Calculated properties

NbLi3O4 [No. 13] by DFT (r2SCAN) -> vibrational Helmholtz free energy at 50 K 70 meV/atom, vibrational Helmholtz free energy at 100 K 69 meV/atom, vibrational Helmholtz free energy at 200 K 63 meV/atom, vibrational Helmholtz free energy at 298 K 49 meV/atom, vibrational Helmholtz free energy at 600 K -28 meV/atom, vibrational Helmholtz free energy at 1000 K -185 meV/atom
RuSiP3O11 [No. 167] by DFT (r2SCAN) -> vibrational Helmholtz free energy at 50 K 101 meV/atom, vibrational Helmholtz free energy at 100 K 100 meV/atom, vibrational Helmholtz free energy at 200 K 94 meV/atom, vibrational Helmholtz free energy at 298 K 82 meV/atom, vibrational Helmholtz free energy at 600 K 16 meV/atom, vibrational Helmholtz free energy at 1000 K -121 meV/atom
Lu2TiO5 [Pnma] by DFT (r2SCAN) -> vibrational Helmholtz free energy at 50 K 65 meV/atom, vibrational Helmholtz free energy at 100 K 64 meV/atom, vibrational Helmholtz free energy at 200 K 54 meV/atom, vibrational Helmholtz free energy at 298 K 37 meV/atom, vibrational Helmholtz free energy at 600 K -51 meV/atom, vibrational Helmholtz free energy at 1000 K -223 meV/atom
LaHBr2 [P63/mmc] by r2SCAN+rVV10 -> vibrational Helmholtz free energy at 50 K 59 meV/atom, vibrational Helmholtz free energy at 100 K 54 meV/atom, vibrational Helmholtz free energy at 200 K 34 meV/atom, vibrational Helmholtz free energy at 298 K 5 meV/atom, vibrational Helmholtz free energy at 600 K -121 meV/atom, vibrational Helmholtz free energy at 1000 K -343 meV/atom
BiCa3O6 [No. 148] by DFT (r2SCAN) -> vibrational Helmholtz free energy at 50 K 52 meV/atom, vibrational Helmholtz free energy at 100 K 51 meV/atom, vibrational Helmholtz free energy at 200 K 40 meV/atom, vibrational Helmholtz free energy at 298 K 20 meV/atom, vibrational Helmholtz free energy at 600 K -79 meV/atom, vibrational Helmholtz free energy at 1000 K -267 meV/atom
Sr2NCl [No. 166] by DFT (r2SCAN) -> vibrational Helmholtz free energy at 50 K 33 meV/atom, vibrational Helmholtz free energy at 100 K 30 meV/atom, vibrational Helmholtz free energy at 200 K 12 meV/atom, vibrational Helmholtz free energy at 298 K -17 meV/atom, vibrational Helmholtz free energy at 600 K -147 meV/atom, vibrational Helmholtz free energy at 1000 K -379 meV/atom
CdMn2O4 [I41/amd] by r2SCAN+U -> vibrational Helmholtz free energy at 50 K 64 meV/atom, vibrational Helmholtz free energy at 100 K 62 meV/atom, vibrational Helmholtz free energy at 200 K 53 meV/atom, vibrational Helmholtz free energy at 298 K 36 meV/atom, vibrational Helmholtz free energy at 600 K -53 meV/atom, vibrational Helmholtz free energy at 1000 K -226 meV/atom
Ru3LaBa4O12 [No. 12] by DFT (r2SCAN) -> vibrational Helmholtz free energy at 50 K 52 meV/atom, vibrational Helmholtz free energy at 100 K 49 meV/atom, vibrational Helmholtz free energy at 200 K 35 meV/atom, vibrational Helmholtz free energy at 298 K 12 meV/atom, vibrational Helmholtz free energy at 600 K -97 meV/atom, vibrational Helmholtz free energy at 1000 K -298 meV/atom
Sc2CF2 [No. 164] by r2SCAN+rVV10 -> vibrational Helmholtz free energy at 50 K 61 meV/atom, vibrational Helmholtz free energy at 100 K 60 meV/atom, vibrational Helmholtz free energy at 200 K 53 meV/atom, vibrational Helmholtz free energy at 298 K 37 meV/atom, vibrational Helmholtz free energy at 600 K -47 meV/atom, vibrational Helmholtz free energy at 1000 K -216 meV/atom
AuLaTe2 [No. 57] by r2SCAN+rVV10 -> vibrational Helmholtz free energy at 50 K 15 meV/atom, vibrational Helmholtz free energy at 100 K 7 meV/atom, vibrational Helmholtz free energy at 200 K -26 meV/atom, vibrational Helmholtz free energy at 298 K -70 meV/atom, vibrational Helmholtz free energy at 600 K -251 meV/atom, vibrational Helmholtz free energy at 1000 K -551 meV/atom
InKP2O7 [No. 14] by DFT (r2SCAN) -> vibrational Helmholtz free energy at 50 K 87 meV/atom, vibrational Helmholtz free energy at 100 K 85 meV/atom, vibrational Helmholtz free energy at 200 K 75 meV/atom, vibrational Helmholtz free energy at 298 K 58 meV/atom, vibrational Helmholtz free energy at 600 K -25 meV/atom, vibrational Helmholtz free energy at 1000 K -187 meV/atom
AlCd2AgTe4 [No. 121] by r2SCAN+rVV10 -> vibrational Helmholtz free energy at 50 K 21 meV/atom, vibrational Helmholtz free energy at 100 K 13 meV/atom, vibrational Helmholtz free energy at 200 K -17 meV/atom, vibrational Helmholtz free energy at 298 K -58 meV/atom, vibrational Helmholtz free energy at 600 K -227 meV/atom, vibrational Helmholtz free energy at 1000 K -511 meV/atom
BaBiO4B [No. 62] by DFT (r2SCAN) -> vibrational Helmholtz free energy at 50 K 75 meV/atom, vibrational Helmholtz free energy at 100 K 72 meV/atom, vibrational Helmholtz free energy at 200 K 58 meV/atom, vibrational Helmholtz free energy at 298 K 37 meV/atom, vibrational Helmholtz free energy at 600 K -62 meV/atom, vibrational Helmholtz free energy at 1000 K -247 meV/atom
Ir2Si [No. 62] by DFT (r2SCAN) -> vibrational Helmholtz free energy at 50 K 36 meV/atom, vibrational Helmholtz free energy at 100 K 33 meV/atom, vibrational Helmholtz free energy at 200 K 16 meV/atom, vibrational Helmholtz free energy at 298 K -11 meV/atom, vibrational Helmholtz free energy at 600 K -136 meV/atom, vibrational Helmholtz free energy at 1000 K -360 meV/atom
Y2TlCsS4 [No. 187] by r2SCAN+rVV10 -> vibrational Helmholtz free energy at 50 K 28 meV/atom, vibrational Helmholtz free energy at 100 K 23 meV/atom, vibrational Helmholtz free energy at 200 K 1 meV/atom, vibrational Helmholtz free energy at 298 K -32 meV/atom, vibrational Helmholtz free energy at 600 K -177 meV/atom, vibrational Helmholtz free energy at 1000 K -429 meV/atom
Ag2BaSiSe2S2 [No. 5] by r2SCAN+rVV10 -> vibrational Helmholtz free energy at 50 K 30 meV/atom, vibrational Helmholtz free energy at 100 K 24 meV/atom, vibrational Helmholtz free energy at 200 K -1 meV/atom, vibrational Helmholtz free energy at 298 K -37 meV/atom, vibrational Helmholtz free energy at 600 K -188 meV/atom, vibrational Helmholtz free energy at 1000 K -446 meV/atom
TaYO4 [No. 14] by DFT (r2SCAN) -> vibrational Helmholtz free energy at 50 K 66 meV/atom, vibrational Helmholtz free energy at 100 K 65 meV/atom, vibrational Helmholtz free energy at 200 K 55 meV/atom, vibrational Helmholtz free energy at 298 K 39 meV/atom, vibrational Helmholtz free energy at 600 K -49 meV/atom, vibrational Helmholtz free energy at 1000 K -220 meV/atom
GdSO5H [No. 14] by DFT (r2SCAN) -> vibrational Helmholtz free energy at 50 K 116 meV/atom, vibrational Helmholtz free energy at 100 K 114 meV/atom, vibrational Helmholtz free energy at 200 K 106 meV/atom, vibrational Helmholtz free energy at 298 K 91 meV/atom, vibrational Helmholtz free energy at 600 K 17 meV/atom, vibrational Helmholtz free energy at 1000 K -131 meV/atom
6H-perovskite Ir2YBa3O9 by DFT (r2SCAN) -> vibrational Helmholtz free energy at 50 K 54 meV/atom, vibrational Helmholtz free energy at 100 K 51 meV/atom, vibrational Helmholtz free energy at 200 K 37 meV/atom, vibrational Helmholtz free energy at 298 K 15 meV/atom, vibrational Helmholtz free energy at 600 K -91 meV/atom, vibrational Helmholtz free energy at 1000 K -288 meV/atom
Cs2Te5 [No. 63] by r2SCAN+rVV10 -> vibrational Helmholtz free energy at 50 K 11 meV/atom, vibrational Helmholtz free energy at 100 K 0.0 meV/atom, vibrational Helmholtz free energy at 200 K -37 meV/atom, vibrational Helmholtz free energy at 298 K -87 meV/atom, vibrational Helmholtz free energy at 600 K -285 meV/atom, vibrational Helmholtz free energy at 1000 K -607 meV/atom
GaInZnTe2Se2 [No. 5] by r2SCAN+rVV10 -> vibrational Helmholtz free energy at 50 K 24 meV/atom, vibrational Helmholtz free energy at 100 K 18 meV/atom, vibrational Helmholtz free energy at 200 K -7 meV/atom, vibrational Helmholtz free energy at 298 K -44 meV/atom, vibrational Helmholtz free energy at 600 K -199 meV/atom, vibrational Helmholtz free energy at 1000 K -465 meV/atom
SnRh2Ca [No. 225] by DFT (r2SCAN) -> vibrational Helmholtz free energy at 50 K 28 meV/atom, vibrational Helmholtz free energy at 100 K 25 meV/atom, vibrational Helmholtz free energy at 200 K 5 meV/atom, vibrational Helmholtz free energy at 298 K -26 meV/atom, vibrational Helmholtz free energy at 600 K -165 meV/atom, vibrational Helmholtz free energy at 1000 K -408 meV/atom
Ba2OSe [Pnma] by r2SCAN+rVV10 -> vibrational Helmholtz free energy at 50 K 25 meV/atom, vibrational Helmholtz free energy at 100 K 18 meV/atom, vibrational Helmholtz free energy at 200 K -8 meV/atom, vibrational Helmholtz free energy at 298 K -45 meV/atom, vibrational Helmholtz free energy at 600 K -202 meV/atom, vibrational Helmholtz free energy at 1000 K -470 meV/atom
Bi2O3 [No. 14] by DFT (r2SCAN) -> vibrational Helmholtz free energy at 50 K 47 meV/atom, vibrational Helmholtz free energy at 100 K 43 meV/atom, vibrational Helmholtz free energy at 200 K 26 meV/atom, vibrational Helmholtz free energy at 298 K -1 meV/atom, vibrational Helmholtz free energy at 600 K -120 meV/atom, vibrational Helmholtz free energy at 1000 K -336 meV/atom